Simulation summary

compound; symmetry; case; functional; remark; result
alpha-germanium monosulfide; -; substitutional Si on the S site, dopant: Si, 25%; HSE; -; calculated electronic gap between occupied and empty levels 0.000 eV
trigonal Ag3LaSb2; #164; neutral antisite Sb on the Ag sublattice (6-fold site), cell size N_atoms = 36; r²SCAN; -; calculated electronic gap between occupied and empty levels 0.000 eV
huanzalaite (magnesium tungstate); -; substitutional Cu on the Mg site, dopant: Cu, 25%; r2SCAN+D3(BJ); -; calculated electronic gap between occupied and empty levels 0.494 eV
rhombohedral ordered In0.8Ga0.2As0.6Sb0.4; #160; substitutional P on the As site (site 3 of 3), 1 in every 12 substituted; HSE; -; calculated electronic gap between occupied and empty levels 0.000 eV
tetragonal AlRh5Sc2B2; #127; neutral antisite Rh on the Al sublattice, cell size N_atoms = 40; GGA-PBEsol; -; calculated electronic gap between occupied and empty levels 0.000 eV
triclinic CuGd2S2Te2O14; #2; neutral missing O atom (site 7 of 7), cell size N_atoms = 42; HSE; -; "calculated electronic gap between occupied and empty levels 3.846 eV; total spin moment ms of the cell 30 Bohr magnetons; highest spin magnetic moment among all atomic sites 6.942 Bohr magnetons"
tetragonal magnesium orthosilicate; #141; substitutional As on the Mg site, 1 in every 8 substituted; PBE0; -; "calculated electronic gap between occupied and empty levels 2.406 eV; total spin moment ms of the cell 1 Bohr magnetons; highest spin magnetic moment among all atomic sites 0.344 Bohr magnetons"
β-Ge3N4; P63/m; As substituting for N (site 2 of 2), 1 in 24; HSE; -; calculated electronic gap between occupied and empty levels 1.899 eV
InGa6Sb7; R3m; neutral In-on-Sb antisite (site 3 of 7), 42-atom cell; HSE; -; calculated electronic gap between occupied and empty levels 0.000 eV
6H-silicon carbide; -; substitutional Li on the Si site (site 1 of 3), 1 in every 24 substituted; DD-RSH-CAM; -; "calculated electronic gap between occupied and empty levels 0.000 eV; highest spin magnetic moment among all atomic sites 0.275 Bohr magnetons"
orthorhombic copper germanate; -; substitutional Bi on the Ge site, dopant: Bi, 12.5%; HSE06+D3(BJ); not the ground state; "calculated electronic gap between occupied and empty levels 1.383 eV; total spin moment ms of the cell 6.997 Bohr magnetons; highest spin magnetic moment among all atomic sites 0.755 Bohr magnetons"
monoclinic ordered Hf0.5Ti0.5S1.25Se0.75; #6; substitutional Bi on the Se site (site 1 of 3), 1 in every 6 substituted; HSE06+D3(BJ); -; calculated electronic gap between occupied and empty levels 0.000 eV
orthorhombic Hg3Cd3SeTe5; #25; -; GGA-PBEsol; -; calculated electronic gap between occupied and empty levels 0.000 eV
wurtzite indium antimonide; -; -; MS2; -; calculated electronic gap between occupied and empty levels 0.000 eV
delafossite CuAlO2; R-3m; Pd substituting for Al, 1 in 13; GGA-PBEsol; -; calculated electronic gap between occupied and empty levels 0.000 eV
tetragonal palladium oxide; -; neutral interstitial Li, cell size N_atoms = 32; r²SCAN; -; calculated electronic gap between occupied and empty levels 0.000 eV
Si7Ge3Sn4; P1; neutral Sn-on-Ge antisite (next to 4 Sn), 28-atom cell; mBEEF; -; calculated electronic gap between occupied and empty levels 0.000 eV
C54 Al2Ru; -; substitutional Tl on the Al site, dopant: Tl, 6.25%; r2SCAN+D3(BJ)-ATM; -; calculated electronic gap between occupied and empty levels 0.131 eV
monoclinic ordered Sc0.25In0.375Ga0.375N; #8; neutral missing In atom (site 2 of 3), cell size N_atoms = 32; AM05; -; calculated electronic gap between occupied and empty levels 0.198 eV
monoclinic BeSb2; #15; substitutional Se on the Sb site (site 2 of 5), 1 in every 32 substituted; GGA-PBEsol; -; calculated electronic gap between occupied and empty levels 0.000 eV
monoclinic ordered Sn0.6Ge0.2Si0.2; #8; neutral missing Sn atom (site 3 of 6), cell size N_atoms = 30; r²SCAN; -; calculated electronic gap between occupied and empty levels 0.000 eV
rhombohedral arsenic telluride; -; substitutional Ir on the Te site (6-fold site), 1 in every 21 substituted; rev-vdW-DF2; -; calculated electronic gap between occupied and empty levels 0.000 eV
trigonal Sn4ZrS2Se8; #156; neutral missing Sn atom (site 4 of 4), cell size N_atoms = 45; SCAN+rVV10; doubtful: the result may owe much to the strain of another method's geometry; calculated electronic gap between occupied and empty levels 0.000 eV
orthorhombic perovskite scandium aluminate; -; substitutional Ti on the Sc site, 1 in every 8 substituted; HSE; -; "calculated electronic gap between occupied and empty levels 3.124 eV; total spin moment ms of the cell 1 Bohr magnetons; highest spin magnetic moment among all atomic sites 0.809 Bohr magnetons"
monoclinic ordered Ga0.75Al0.25Sb; #6; substitutional In on the Al site, 1 in every 4 substituted; GGA-PBEsol; -; calculated electronic gap between occupied and empty levels 0.017 eV
rhombohedral Cd4RbP2As; #166; neutral missing Rb atom, cell size N_atoms = 32; GGA-PBEsol; -; calculated electronic gap between occupied and empty levels 0.000 eV
triclinic GaSnCsF6; #1; neutral missing F atom (site 2 of 6), cell size N_atoms = 27; HISS; -; "calculated electronic gap between occupied and empty levels 2.558 eV; total spin moment ms of the cell 1 Bohr magnetons"
ReSi5N8; P1; close pair; LDA; -; calculated electronic gap between occupied and empty levels 0.395 eV
tetragonal Zr3GeO8; #121; substitutional Fe on the Ge site, 1 in every 4 substituted; AM05; -; calculated electronic gap between occupied and empty levels 0.786 eV
triclinic Sr2ZnPBi; #2; substitutional Ge on the Bi site, 1 in every 6 substituted; WC; -; calculated electronic gap between occupied and empty levels 0.000 eV
monoclinic ordered Sn0.0625Ge0.125Si0.8125; #8; -; rev-vdW-DF2; -; calculated electronic gap between occupied and empty levels 0.102 eV
tetragonal Hg3STe2; #119; substitutional As on the S site, 1 in every 5 substituted; AM05; -; calculated electronic gap between occupied and empty levels 0.000 eV